Simulation summary

| Crystal | System | Method | Remark | Average bond length of 2-fold coordinated O at the positive polar surface [Å] | Average Bader charge of O_2c on the P+ surface [e] | Average bond length of 3-fold coordinated O at the positive polar surface [Å] | Average Bader charge of O_3c on the P+ surface [e] |
|---|---|---|---|---|---|---|---|
| a free-standing (011) film of 8 cation layers cut from polar orthorhombic (Pca21) Hf0.5Zr0.5O2 | polar axis c, Hf and Zr in alternate planes, at -3% biaxial strain, bare | r2SCAN+rVV10 | not checked against measurements; it may have no barrier to the lower form; only metastable | 2.01 | -1.28 | 2.16 | -1.34 |